Relaxed structures from a DFT study of Ir on B's site in Al7BN8 (Cm)

They can include metastable forms and reference structures, such as a clean host or a free molecule. Learned potentials proposed many of the starting structures, and made any amorphous part.

A periodic cell (Al42B5IrN48, charge -1, atomic moments summing to 2.4 μB), relaxed in r2SCAN with forces of up to 0.15 eV/Å left:
96
Lattice="9.7657 0 0.0055 4.8829 -9.1373 0.0027 -0.0177 0 -10.5579" pbc="T T T"
Al 4.866 -3.045 -10.55
Al 5.006 -6.077 -10.532
Al 9.749 -6.093 -10.547
N 12.902 -6.086 -10.53
N 8.02 -3.052 -10.532
Al 9.889 -3.061 -10.527
Al 0.006 0 -10.543
N 3.124 -0.001 -10.521
Al 5.007 0 -10.537
Al 7.374 -7.591 -9.688
N 10.415 -7.594 -9.675
Al 12.267 -7.585 -9.661
Al 7.383 -1.553 -9.664
Al 2.491 -1.549 -9.692
N 5.531 -1.543 -9.678
N 5.486 -7.625 -9.629
Al 2.487 -4.611 -9.629
N 10.368 -4.603 -9.614
N 5.485 -4.536 -9.618
Al 7.37 -4.528 -9.626
N 10.369 -1.512 -9.626
N 8.091 -7.319 -8.021
N 3.207 -1.819 -8.024
Al 4.865 -7.571 -7.865
Al 9.913 -7.569 -7.884
Al 5.029 -1.568 -7.887
Al 9.747 -1.567 -7.862
N 12.73 -7.471 -7.806
N 3.027 -4.768 -7.781
Al 4.936 -4.578 -7.842
Al 9.819 -4.559 -7.838
N 7.91 -4.37 -7.779
N 7.845 -1.668 -7.81
Ir 2.489 0.001 -7.062
N 5.537 -6.093 -6.99
N 10.604 -6.064 -6.985
B 12.212 -6.09 -7.001
Al 7.381 -6.004 -6.981
Al 2.497 -3.134 -6.984
N 5.721 -3.072 -6.988
B 7.327 -3.048 -7.003
N 10.419 -3.043 -6.987
N 0.342 0 -7.008
N 5.504 0 -6.986
Al 7.397 -0.001 -6.962
N 12.762 -6.098 -5.379
N 7.878 -3.04 -5.382
Al 4.885 -6.101 -5.27
Al 9.767 -3.037 -5.266
N 8.008 -6.087 -5.242
Al 9.889 -6.088 -5.246
N 3.126 -3.051 -5.245
Al 5.007 -3.049 -5.248
Al 0.045 0 -5.211
Al 4.928 0 -5.203
N 7.94 0 -5.195
N 3.106 -0.001 -4.951
Al 2.501 -4.553 -4.364
N 5.503 -4.599 -4.353
Al 7.384 -4.585 -4.36
N 10.386 -4.538 -4.35
N 5.487 -7.592 -4.333
Al 7.375 -7.552 -4.28
N 10.403 -7.601 -4.324
Al 12.259 -7.627 -4.332
Al 2.492 -1.586 -4.283
N 5.521 -1.536 -4.326
Al 7.377 -1.511 -4.335
N 10.37 -1.545 -4.33
Al 4.959 -7.622 -2.555
Al 9.84 -7.591 -2.562
Al 4.962 -4.563 -2.578
Al 9.843 -4.574 -2.575
Al 4.956 -1.547 -2.564
Al 9.843 -1.515 -2.552
N 12.812 -7.742 -2.491
N 7.924 -7.443 -2.456
N 7.931 -4.674 -2.529
N 3.05 -4.465 -2.532
N 3.04 -1.696 -2.46
N 7.931 -1.398 -2.494
N 5.709 -6.083 -1.728
B 7.358 -6.079 -1.699
N 10.435 -6.079 -1.704
Al 12.274 -6.089 -1.691
B 2.475 -3.063 -1.702
N 5.553 -3.058 -1.706
N 10.591 -3.053 -1.723
Al 7.391 -3.05 -1.693
N 0.678 0.001 -1.706
Al 2.519 -0.002 -1.699
N 5.709 0.001 -1.739
B 7.354 -0.002 -1.711
N 7.867 -6.05 -0.156
N 2.984 -3.09 -0.16
N 7.898 -0.001 -0.121

A periodic cell (Al42B5IrN48, charge +1, atomic moments summing to 0.8 μB), relaxed in r2SCAN with forces of up to 0.14 eV/Å left:
96
Lattice="9.7657 0 0.0055 4.8829 -9.1373 0.0027 -0.0177 0 -10.5579" pbc="T T T"
Al 4.995 -6.08 -10.538
N 12.895 -6.095 -10.537
Al 9.875 -3.062 -10.54
N 8.012 -3.048 -10.539
N 3.114 -0.003 -10.502
Al 5.003 0.001 -10.541
Al 2.457 -1.57 -9.75
Al 7.347 -7.585 -9.715
N 10.394 -7.586 -9.668
Al 12.262 -7.591 -9.673
N 5.521 -1.551 -9.684
Al 7.384 -1.547 -9.682
N 5.478 -7.632 -9.629
Al 2.481 -4.622 -9.647
N 10.366 -4.597 -9.621
N 5.479 -4.539 -9.625
Al 7.36 -4.518 -9.639
N 10.356 -1.509 -9.634
N 3.153 -1.787 -8.01
Al 4.895 -7.589 -7.864
Al 9.914 -7.53 -7.9
N 8.028 -7.404 -7.938
Al 4.932 -4.598 -7.855
Al 9.816 -4.551 -7.851
Al 5.039 -1.629 -7.923
Al 9.771 -1.565 -7.868
N 12.736 -7.518 -7.799
N 3.025 -4.777 -7.795
N 7.908 -4.382 -7.789
N 7.848 -1.637 -7.805
Ir 2.757 -0.048 -7.068
N 5.526 -6.102 -6.989
N 10.601 -6.064 -6.989
B 12.214 -6.089 -6.985
Al 7.355 -5.975 -6.956
Al 2.469 -3.183 -6.981
N 5.718 -3.084 -6.995
B 7.33 -3.058 -6.989
N 10.408 -3.045 -6.989
N 0.667 -0.015 -7.019
N 5.346 -0.014 -7.002
Al 7.32 -0.009 -6.979
N 12.75 -6.088 -5.393
N 7.867 -3.038 -5.394
N 12.843 -9.134 -5.252
Al 4.871 -6.088 -5.269
N 3.121 -3.032 -5.262
Al 9.756 -3.04 -5.267
Al 4.963 -9.132 -5.225
Al 9.818 -9.125 -5.164
N 8.007 -6.078 -5.24
Al 9.889 -6.077 -5.242
Al 5.006 -3.049 -5.249
N 7.938 -9.1 -5.064
N 5.497 -4.595 -4.356
Al 7.377 -4.576 -4.353
Al 2.495 -4.544 -4.363
N 10.382 -4.531 -4.353
N 5.474 -7.583 -4.34
N 10.406 -7.603 -4.333
Al 12.273 -7.624 -4.345
Al 7.346 -7.506 -4.268
Al 2.467 -1.597 -4.28
N 5.514 -1.519 -4.339
Al 7.385 -1.503 -4.346
N 10.363 -1.541 -4.341
Al 4.946 -7.622 -2.556
Al 9.847 -7.586 -2.559
Al 4.956 -4.561 -2.58
Al 9.838 -4.57 -2.578
Al 4.963 -1.542 -2.562
Al 9.834 -1.51 -2.557
N 12.804 -7.743 -2.507
N 7.928 -7.458 -2.468
N 7.924 -4.683 -2.523
N 3.041 -4.451 -2.536
N 3.045 -1.664 -2.48
N 7.924 -1.391 -2.51
N 5.556 -9.134 -1.708
Al 7.394 -9.13 -1.692
N 10.586 -9.132 -1.738
B 12.227 -9.135 -1.719
N 5.709 -6.085 -1.731
B 7.347 -6.069 -1.705
N 10.434 -6.073 -1.712
Al 12.271 -6.088 -1.701
B 2.463 -3.075 -1.719
N 5.551 -3.056 -1.718
Al 7.387 -3.045 -1.702
N 10.591 -3.047 -1.733
N 2.985 -3.094 -0.167
N 12.765 -9.136 -0.13
N 7.869 -6.052 -0.138
Al 4.889 -9.136 0.003
Al 9.77 -6.08 -0.005
Al 4.886 -3.056 -0.012

A periodic cell (Al42B5IrN48, charge +3, atomic moments summing to 0.8 μB), relaxed in r2SCAN with forces of up to 0.18 eV/Å left:
96
Lattice="9.7657 0 0.0055 4.8829 -9.1373 0.0027 -0.0177 0 -10.5579" pbc="T T T"
N 7.996 -9.136 -10.516
Al 9.884 -9.135 -10.547
Al 4.989 -6.07 -10.547
N 12.893 -6.09 -10.54
Al 9.873 -3.058 -10.544
N 8.011 -3.041 -10.542
Al 7.325 -7.59 -9.783
Al 2.445 -1.543 -9.767
N 10.381 -7.581 -9.67
Al 12.258 -7.587 -9.693
Al 2.477 -4.62 -9.655
Al 7.359 -4.512 -9.653
N 5.5 -1.548 -9.673
Al 7.371 -1.546 -9.692
N 5.469 -7.633 -9.632
N 10.366 -4.592 -9.626
N 5.483 -4.538 -9.629
N 10.354 -1.499 -9.631
Al 4.865 -7.546 -7.887
N 8.007 -7.514 -7.946
Al 9.976 -7.526 -7.902
Al 4.938 -4.586 -7.867
Al 9.821 -4.538 -7.864
N 3.138 -1.614 -7.931
Al 5.078 -1.598 -7.906
Al 9.755 -1.578 -7.886
N 12.726 -7.503 -7.804
N 3.03 -4.739 -7.801
N 7.914 -4.39 -7.802
N 7.842 -1.629 -7.805
N 5.595 -9.133 -7.009
Ir 7.598 -9.112 -6.994
N 10.245 -9.129 -6.985
Al 12.212 -9.135 -6.977
N 5.53 -6.1 -6.997
B 12.208 -6.069 -6.974
N 10.593 -6.047 -6.99
Al 7.349 -5.948 -6.957
Al 2.462 -3.168 -6.962
N 5.71 -3.077 -6.996
B 7.326 -3.054 -6.98
N 10.409 -3.028 -6.993
N 12.745 -6.09 -5.402
N 7.858 -3.043 -5.404
N 12.835 -9.133 -5.253
Al 4.869 -6.086 -5.272
N 8.007 -6.097 -5.258
N 3.123 -3.04 -5.259
Al 9.748 -3.045 -5.272
Al 4.931 -9.13 -5.187
Al 9.878 -9.133 -5.159
Al 9.89 -6.071 -5.241
Al 5.006 -3.059 -5.245
N 3.033 -0.011 -5.133
Al 2.491 -4.553 -4.358
N 5.495 -4.603 -4.359
Al 7.374 -4.581 -4.353
N 10.377 -4.527 -4.356
N 5.485 -7.589 -4.346
N 10.386 -7.603 -4.332
Al 12.262 -7.618 -4.342
N 5.505 -1.526 -4.336
Al 7.383 -1.512 -4.344
N 10.359 -1.54 -4.346
Al 7.342 -7.478 -4.24
Al 2.449 -1.661 -4.246
Al 4.955 -4.557 -2.58
Al 9.839 -4.571 -2.577
Al 4.967 -1.544 -2.553
N 12.802 -7.74 -2.516
Al 4.944 -7.62 -2.55
Al 9.851 -7.588 -2.549
N 7.932 -7.473 -2.472
N 7.922 -4.693 -2.527
N 3.039 -4.441 -2.529
N 3.047 -1.665 -2.478
Al 9.825 -1.51 -2.548
N 7.918 -1.393 -2.517
N 5.551 -9.134 -1.71
N 10.587 -9.134 -1.741
B 12.222 -9.136 -1.726
N 5.713 -6.085 -1.736
B 7.34 -6.054 -1.713
N 10.435 -6.073 -1.715
Al 12.269 -6.083 -1.703
B 2.456 -3.078 -1.715
N 5.551 -3.057 -1.716
Al 7.385 -3.05 -1.705
N 10.594 -3.043 -1.734
Al 2.506 -0.002 -1.704
N 12.751 -9.135 -0.135
N 7.869 -6.049 -0.142
N 2.986 -3.082 -0.142
Al 9.77 -6.07 -0.013
Al 4.887 -3.058 -0.014
Al 9.755 0.001 -0.003

A periodic cell (Al42B5IrN48, charge -3, atomic moments summing to 0.8 μB), relaxed in r2SCAN with forces of up to 0.43 eV/Å left:
96
Lattice="9.7657 0 0.0055 4.8829 -9.1373 0.0027 -0.0177 0 -10.5579" pbc="T T T"
Al 4.869 -9.133 -10.552
Al 4.983 -6.069 -10.514
Al 9.71 -6.114 -10.522
N 12.873 -6.075 -10.51
N 7.994 -3.079 -10.52
Al 9.864 -3.081 -10.536
Al 4.818 -3.008 -10.51
Al 5.007 -0.005 -10.538
N 5.577 -1.523 -9.674
N 10.3 -1.528 -9.681
Al 7.349 -7.707 -9.605
N 5.449 -7.622 -9.639
N 10.39 -7.606 -9.645
Al 12.246 -7.581 -9.637
Al 2.473 -4.574 -9.608
Al 7.336 -4.551 -9.606
N 10.348 -4.613 -9.611
N 5.446 -4.521 -9.602
Al 7.424 -1.557 -9.639
Al 2.453 -1.47 -9.636
N 3.356 -2.172 -8.179
N 8.033 -7.303 -7.964
Al 9.83 -7.617 -7.853
Al 4.879 -7.547 -7.857
Al 5.051 -1.564 -7.88
N 12.735 -7.48 -7.796
Al 9.8 -4.583 -7.834
Al 4.881 -4.525 -7.824
N 7.899 -4.367 -7.769
N 7.908 -1.667 -7.787
Al 9.887 -1.508 -7.841
N 2.98 -4.82 -7.749
Ir 2.543 -0.357 -7.48
N 5.292 -9.059 -6.984
N 10.578 -6.099 -6.983
B 12.189 -6.121 -7.014
N 5.507 -6.046 -6.98
Al 7.351 -5.992 -6.963
Al 2.473 -3.139 -6.961
N 5.759 -3.058 -6.967
N 10.397 -3.081 -6.975
B 7.351 -3.036 -7.001
N 5.551 -0.007 -6.956
Al 7.435 -0.01 -6.948
N 12.749 -6.114 -5.353
Al 4.868 -6.093 -5.261
N 7.885 -3.042 -5.349
Al 9.76 -3.044 -5.261
Al 4.978 -9.123 -5.214
N 7.995 -6.072 -5.225
Al 9.877 -6.099 -5.246
N 3.136 -3.079 -5.231
Al 5.015 -3.045 -5.244
Al 4.878 -0.007 -5.202
N 7.975 -0.002 -5.178
N 7.999 -9.123 -4.816
Al 2.492 -4.568 -4.353
N 5.481 -7.569 -4.316
N 10.404 -7.602 -4.319
Al 12.256 -7.639 -4.324
Al 7.369 -7.548 -4.276
N 5.495 -4.594 -4.333
Al 7.373 -4.58 -4.339
N 10.377 -4.551 -4.341
Al 2.49 -1.58 -4.321
N 10.365 -1.554 -4.333
N 5.53 -1.537 -4.321
Al 7.383 -1.506 -4.327
Al 9.811 -7.595 -2.566
Al 4.94 -4.558 -2.558
Al 9.822 -4.582 -2.567
Al 4.925 -1.549 -2.572
Al 9.838 -1.523 -2.556
N 12.799 -7.743 -2.477
Al 4.945 -7.612 -2.55
N 7.914 -4.661 -2.51
N 3.034 -4.492 -2.529
N 3.01 -1.737 -2.481
N 7.924 -1.399 -2.478
N 7.898 -7.401 -2.449
Al 2.512 -0.007 -1.762
N 5.549 -9.134 -1.721
N 5.684 -6.077 -1.709
B 7.339 -6.096 -1.663
N 10.409 -6.089 -1.686
Al 12.251 -6.094 -1.672
B 2.458 -3.054 -1.695
N 10.565 -3.065 -1.732
N 5.523 -3.049 -1.684
Al 7.363 -3.045 -1.672
N 5.699 0 -1.746
B 7.339 -0.001 -1.705
N 2.941 -3.07 -0.184
N 12.767 -9.127 -0.12
N 7.831 -6.082 -0.121
N 3.165 -0.007 -0.061

A periodic cell (Al42B5IrN48, charge -3, atomic moments summing to 0.8 μB), relaxed in r2SCAN with forces of up to 0.32 eV/Å left:
96
Lattice="9.7657 0 0.0055 4.8829 -9.1373 0.0027 -0.0177 0 -10.5579" pbc="T T T"
Al 5.002 -6.054 -10.553
Al 9.912 -9.132 -10.548
Al 9.711 -6.131 -10.519
N 12.898 -6.057 -10.536
N 8.014 -3.065 -10.522
Al 9.886 -3.067 -10.521
Al 4.845 -3.024 -10.534
N 5.439 -7.609 -9.69
N 10.492 -7.614 -9.7
Al 12.336 -7.582 -9.656
Al 7.392 -1.556 -9.652
N 5.543 -1.529 -9.677
Al 7.346 -7.652 -9.65
Al 2.472 -4.589 -9.618
Al 7.374 -4.566 -9.606
N 10.345 -4.616 -9.611
N 5.482 -4.523 -9.628
Al 2.497 -1.484 -9.645
N 10.366 -1.508 -9.643
N 8.285 -6.954 -8.248
N 3.219 -1.912 -8.056
Al 9.973 -7.559 -7.91
Al 4.922 -4.532 -7.851
Al 9.791 -1.573 -7.861
Al 4.977 -1.539 -7.889
Al 5.015 -7.602 -7.848
N 12.799 -7.478 -7.798
N 3.022 -4.784 -7.779
Al 9.773 -4.606 -7.83
N 7.881 -1.65 -7.812
N 7.877 -4.333 -7.747
Ir 7.413 -8.596 -7.257
N 10.43 -9.132 -6.991
Al 12.319 -9.131 -6.965
Al 7.359 -6.067 -6.962
N 10.652 -6.074 -6.975
B 12.246 -6.1 -7.012
N 5.503 -6.025 -6.989
Al 2.491 -3.143 -6.996
N 10.41 -3.078 -6.99
N 5.725 -3.03 -6.993
B 7.326 -3.031 -7.019
N 0.441 -0.051 -6.99
N 12.772 -6.097 -5.356
N 7.88 -3.017 -5.369
Al 4.883 -6.083 -5.276
Al 9.905 -6.085 -5.253
N 3.127 -3.065 -5.251
Al 5.007 -3.033 -5.266
Al 9.764 -3.04 -5.271
Al 9.763 -9.134 -5.237
N 12.858 -9.133 -5.193
N 8.038 -6.035 -5.224
Al 0.092 -0.003 -5.224
N 3.083 -0.035 -4.952
Al 7.379 -7.563 -4.378
Al 2.503 -4.555 -4.363
N 5.503 -4.577 -4.354
Al 7.384 -4.56 -4.364
N 5.485 -7.576 -4.344
N 10.406 -7.609 -4.34
Al 12.266 -7.631 -4.34
N 10.395 -4.536 -4.342
Al 2.491 -1.594 -4.303
N 10.37 -1.559 -4.325
N 5.522 -1.522 -4.337
Al 7.379 -1.496 -4.342
Al 4.962 -7.612 -2.572
Al 9.82 -7.588 -2.584
Al 4.951 -4.55 -2.584
Al 9.831 -4.576 -2.572
Al 4.948 -1.541 -2.579
Al 9.839 -1.522 -2.557
N 12.81 -7.739 -2.492
N 7.906 -7.432 -2.511
N 7.923 -4.651 -2.538
N 3.042 -4.468 -2.532
N 3.033 -1.712 -2.478
N 7.926 -1.396 -2.494
N 10.594 -9.133 -1.756
N 5.695 -6.07 -1.754
N 5.561 -9.135 -1.728
Al 7.406 -9.13 -1.743
B 7.353 -6.08 -1.719
N 10.417 -6.085 -1.699
Al 12.258 -6.088 -1.686
B 2.471 -3.051 -1.695
N 10.58 -3.056 -1.722
N 5.541 -3.047 -1.702
Al 7.384 -3.048 -1.682
B 7.354 -0.001 -1.715
N 7.833 -6.07 -0.21
N 2.963 -3.069 -0.168
N 7.91 -0.013 -0.139
N 8.055 -9.134 -0.027
Al 0.025 -0.002 -0.006

A periodic cell (Al42B5IrN48, charge -4), relaxed in r2SCAN with forces of up to 0.28 eV/Å left:
96
Lattice="9.7657 0 0.0055 4.8829 -9.1373 0.0027 -0.0177 0 -10.5579" pbc="T T T"
Al 4.966 -6.071 -10.548
N 12.86 -6.091 -10.542
N 7.974 -3.053 -10.546
Al 9.846 -3.075 -10.544
N 5.475 -7.621 -9.682
Al 7.369 -7.604 -9.734
N 10.395 -7.608 -9.713
Al 12.241 -7.594 -9.665
Al 7.35 -1.553 -9.664
Al 2.48 -1.528 -9.734
N 5.498 -1.536 -9.702
N 10.354 -1.524 -9.68
Al 2.457 -4.611 -9.624
N 10.334 -4.616 -9.637
N 5.456 -4.532 -9.638
Al 7.343 -4.537 -9.626
N 8.076 -7.318 -8.102
N 3.154 -1.737 -8.067
Al 4.899 -7.576 -7.898
Al 9.857 -7.611 -7.9
Al 4.911 -4.561 -7.855
Al 9.791 -4.582 -7.854
Al 9.774 -1.569 -7.895
Al 4.958 -1.505 -7.881
N 12.76 -7.432 -7.841
N 3.003 -4.735 -7.792
N 7.88 -4.385 -7.79
N 7.869 -1.704 -7.843
N 0.338 -0.003 -7.109
N 10.516 -9.124 -7.049
N 5.523 -6.079 -7.012
Al 7.377 -6.086 -7.004
N 10.59 -6.08 -7.025
B 12.203 -6.089 -7.037
N 5.692 -3.052 -7.026
N 10.4 -3.064 -7.009
Al 2.49 -3.029 -6.98
B 7.315 -3.048 -7.041
Al 7.496 0.001 -6.987
Ir 2.618 -0.088 -6.293
N 12.75 -6.115 -5.411
N 7.864 -3.048 -5.419
Al 4.861 -6.093 -5.293
N 8.009 -6.052 -5.259
Al 9.882 -6.114 -5.283
Al 9.742 -3.064 -5.29
Al 4.995 -3.047 -5.278
Al 0.21 -0.013 -5.282
Al 4.838 -0.024 -5.27
N 3.132 -3.139 -5.24
N 8.026 -0.012 -5.216
Al 12.276 -7.662 -4.377
Al 7.314 -7.551 -4.353
N 10.433 -7.607 -4.386
Al 2.476 -4.599 -4.378
N 5.493 -4.597 -4.372
Al 7.365 -4.573 -4.385
N 10.368 -4.567 -4.371
Al 2.439 -1.622 -4.357
N 5.557 -1.558 -4.379
Al 7.399 -1.501 -4.376
N 5.416 -7.548 -4.322
N 10.293 -1.616 -4.31
N 3.259 -0.003 -4.177
Al 9.749 -7.61 -2.663
Al 4.867 -1.544 -2.659
Al 4.932 -7.615 -2.566
Al 4.924 -4.561 -2.602
N 7.901 -4.615 -2.553
Al 9.805 -4.591 -2.6
Al 9.816 -1.538 -2.558
N 12.782 -7.765 -2.499
N 7.854 -7.303 -2.452
N 3.018 -4.536 -2.546
N 2.972 -1.848 -2.45
N 7.902 -1.386 -2.497
Al 2.521 -0.006 -1.91
N 0.662 -0.006 -1.752
N 5.658 -0.007 -1.792
B 7.316 -0.01 -1.753
N 5.657 -6.057 -1.729
B 7.327 -6.055 -1.703
N 10.389 -6.109 -1.738
Al 12.226 -6.13 -1.708
B 2.444 -3.098 -1.703
N 10.543 -3.095 -1.722
N 5.507 -3.042 -1.737
Al 7.344 -3.024 -1.714
N 7.834 -6.022 -0.172
N 2.956 -3.119 -0.155
N 3.106 0 -0.083
N 7.88 -0.006 -0.13
Al 9.729 -6.112 -0.014
Al 4.851 -3.036 -0.013
Al 0.02 -0.005 -0.023
Al 4.985 -0.003 -0.034

A periodic cell (Al42B5IrN48, charge -4), relaxed in r2SCAN with forces of up to 0.29 eV/Å left:
96
Lattice="9.7657 0 0.0055 4.8829 -9.1373 0.0027 -0.0177 0 -10.5579" pbc="T T T"
Al 9.889 -9.128 -10.535
Al 4.977 -6.051 -10.515
Al 9.706 -6.101 -10.524
N 12.87 -6.049 -10.513
N 7.981 -3.066 -10.532
Al 4.775 -2.963 -10.463
N 10.407 -7.589 -9.671
Al 2.433 -1.495 -9.652
N 5.593 -1.481 -9.667
N 10.279 -1.52 -9.72
Al 7.363 -7.662 -9.639
N 5.464 -7.614 -9.648
Al 12.256 -7.564 -9.642
N 10.34 -4.599 -9.624
Al 2.475 -4.526 -9.588
N 5.436 -4.504 -9.611
Al 7.322 -4.534 -9.611
Al 7.43 -1.537 -9.631
N 3.429 -2.41 -8.377
N 8.085 -7.22 -8.052
Al 9.84 -7.613 -7.876
Al 4.899 -7.541 -7.857
Al 4.956 -1.499 -7.871
Al 9.942 -1.526 -7.85
N 12.76 -7.485 -7.809
Al 9.778 -4.609 -7.846
Al 4.837 -4.458 -7.833
N 7.875 -4.341 -7.776
N 7.938 -1.655 -7.79
N 2.954 -4.846 -7.729
Ir 2.577 -0.619 -7.38
N 5.339 -9.054 -6.989
N 10.482 -9.101 -6.954
N 10.581 -6.112 -6.987
B 12.185 -6.122 -7.023
N 5.5 -6.014 -6.998
Al 7.347 -5.984 -6.999
Al 2.447 -3.079 -6.993
N 10.356 -3.129 -6.976
N 5.755 -3.009 -6.973
B 7.339 -3.01 -7.027
Al 7.456 -0.005 -6.961
N 12.751 -6.124 -5.351
Al 4.867 -6.077 -5.276
Al 9.875 -6.101 -5.26
Al 9.75 -3.051 -5.27
Al 5.008 -3.03 -5.257
N 7.877 -3.031 -5.34
Al 4.981 -9.118 -5.231
N 12.865 -9.134 -5.175
N 7.991 -6.064 -5.25
N 3.137 -3.096 -5.24
Al 4.876 -0.001 -5.24
N 7.981 -9.108 -4.904
Al 2.485 -4.574 -4.376
Al 7.366 -4.573 -4.357
Al 2.489 -1.571 -4.376
N 5.48 -7.56 -4.33
N 10.393 -7.603 -4.322
Al 12.247 -7.636 -4.331
Al 7.368 -7.544 -4.303
N 5.493 -4.581 -4.337
N 10.369 -4.557 -4.348
N 10.361 -1.551 -4.349
N 5.518 -1.521 -4.324
Al 7.373 -1.498 -4.334
Al 4.943 -7.597 -2.565
Al 9.811 -7.587 -2.57
Al 9.81 -4.581 -2.583
N 3.024 -4.486 -2.553
Al 4.931 -4.536 -2.562
Al 4.917 -1.538 -2.573
Al 9.831 -1.513 -2.576
N 12.795 -7.727 -2.484
N 7.896 -7.406 -2.47
N 7.9 -4.655 -2.524
N 3.002 -1.709 -2.519
N 7.916 -1.387 -2.486
N 10.541 -3.06 -1.764
Al 2.505 -0.003 -1.759
N 5.543 -9.121 -1.739
N 10.577 -9.125 -1.746
B 12.222 -9.124 -1.701
N 5.672 -6.064 -1.719
B 7.333 -6.076 -1.685
N 10.402 -6.078 -1.693
Al 12.245 -6.075 -1.675
B 2.446 -3.053 -1.737
N 5.503 -3.031 -1.668
Al 7.344 -3.033 -1.678
N 2.911 -3.068 -0.26
N 7.823 -6.058 -0.161
N 12.774 -9.107 -0.133
Al 4.889 -9.121 -0.01
N 8.035 -9.135 -0.049
Al 9.87 -3.074 0

A periodic cell (Al42B5IrN48, charge -2, atomic moments summing to 1.7 μB), relaxed in r2SCAN with forces of up to 0.20 eV/Å left:
96
Lattice="9.7657 0 0.0055 4.8829 -9.1373 0.0027 -0.0177 0 -10.5579" pbc="T T T"
Al 4.879 -9.128 -10.548
Al 9.89 -9.134 -10.542
Al 5 -6.073 -10.527
Al 9.731 -6.099 -10.541
N 12.892 -6.078 -10.527
N 8.008 -3.06 -10.534
Al 9.876 -3.066 -10.541
Al 4.846 -3.022 -10.544
N 10.402 -7.594 -9.665
Al 12.258 -7.578 -9.651
Al 2.465 -1.526 -9.709
N 5.559 -1.529 -9.69
Al 7.407 -1.55 -9.659
N 10.34 -1.516 -9.658
N 5.473 -7.622 -9.634
Al 7.367 -7.644 -9.63
Al 2.484 -4.587 -9.629
N 10.361 -4.601 -9.621
N 5.467 -4.523 -9.619
Al 7.355 -4.536 -9.623
N 3.286 -2.051 -8.161
N 8.059 -7.315 -7.977
Al 4.889 -7.567 -7.856
Al 9.866 -7.59 -7.873
Al 5.049 -1.569 -7.901
Al 9.819 -1.524 -7.851
N 12.744 -7.476 -7.806
N 3.011 -4.804 -7.776
Al 4.916 -4.558 -7.84
Al 9.808 -4.57 -7.844
N 7.903 -4.366 -7.779
N 7.881 -1.666 -7.807
Ir 2.625 -0.308 -7.257
N 5.289 -9.099 -6.995
N 5.525 -6.068 -6.986
N 10.595 -6.079 -6.991
B 12.206 -6.109 -7.012
Al 7.368 -6 -6.972
Al 2.482 -3.167 -6.985
N 5.738 -3.064 -6.987
N 10.409 -3.059 -6.99
B 7.34 -3.039 -7.011
N 5.542 -0.002 -6.985
Al 7.428 -0.003 -6.962
N 12.753 -6.097 -5.373
N 7.877 -3.029 -5.372
Al 4.874 -6.089 -5.27
Al 9.882 -6.085 -5.253
N 3.128 -3.055 -5.252
Al 5.008 -3.039 -5.255
Al 9.761 -3.03 -5.271
Al 4.963 -9.118 -5.221
Al 9.765 -9.124 -5.224
N 12.847 -9.129 -5.19
N 8.002 -6.061 -5.235
N 7.957 -9.092 -4.951
N 5.499 -4.586 -4.351
Al 7.378 -4.569 -4.354
Al 2.496 -4.549 -4.367
N 10.382 -4.535 -4.355
N 5.479 -7.566 -4.324
N 10.399 -7.598 -4.332
Al 12.256 -7.627 -4.338
Al 7.366 -7.531 -4.287
Al 2.488 -1.555 -4.331
N 5.512 -1.517 -4.34
Al 7.373 -1.495 -4.341
N 10.366 -1.541 -4.34
Al 4.948 -7.611 -2.556
Al 9.828 -7.584 -2.572
Al 4.952 -4.553 -2.577
Al 9.833 -4.572 -2.58
Al 4.941 -1.537 -2.579
Al 9.841 -1.51 -2.565
N 12.802 -7.735 -2.491
N 7.912 -7.42 -2.461
N 7.923 -4.662 -2.522
N 3.041 -4.47 -2.542
N 3.027 -1.694 -2.491
N 7.925 -1.39 -2.496
N 5.553 -9.129 -1.714
Al 7.396 -9.129 -1.728
N 10.586 -9.129 -1.746
B 12.228 -9.131 -1.712
N 5.696 -6.073 -1.724
B 7.35 -6.082 -1.686
N 10.423 -6.076 -1.702
Al 12.263 -6.084 -1.687
B 2.468 -3.057 -1.722
N 10.577 -3.051 -1.739
N 5.539 -3.044 -1.709
Al 7.378 -3.04 -1.691
N 2.966 -3.079 -0.201
N 12.775 -9.126 -0.125
N 7.85 -6.065 -0.141
N 3.15 -0.002 -0.01
